Computed values

With HSE06, we obtain for CsKCdSiTe4 (space group C2/c) an energy of formation of -0.73 eV per atom.
With r2SCAN, we obtain for TiTaB2 (space group Amm2) an energy of formation of -0.91 eV per atom.
With r2SCAN+U, we obtain for CrMgNa₂O₄ (space group No. 7) an energy of formation of -2.23 eV per atom.
Calculations on ordered CdTe₀.₂₅Se₀.₂₅S₀.₅ (space group No. 121) with r2SCAN+rVV10 yield an energy of formation of -0.68 eV per atom.
With r2SCAN, we obtain for Al₂Li₃Ge₃ (space group No. 193) an energy of formation of -0.14 eV per atom.
Calculations on Mo₂Nb₂C₃ (space group No. 12) with r2SCAN yield an energy of formation of -0.39 eV per atom.
Calculations on WSiP₃ (space group No. 194) with rev-vdW-DF2 yield an energy of formation of -0.29 eV per atom.
Calculations on Pb4Lu2O7 (space group Iba2) with r2SCANh yield an energy of formation of -2.20 eV per atom.
With rev-vdW-DF2, we obtain for NBrO₃ (space group No. 19) an energy of formation of -0.17 eV per atom.
Calculations on ZnGaGeN3 (space group Pna21) with HSE06 yield an energy of formation of -0.35 eV per atom.
Calculations on zinc-blende GeC (space group No. 216) with HSE06 yield an energy of formation of 0.39 eV per atom.
With rev-vdW-DF2, we obtain for Bi₂PTe₃IBr₂ (space group No. 157) an energy of formation of -0.32 eV per atom.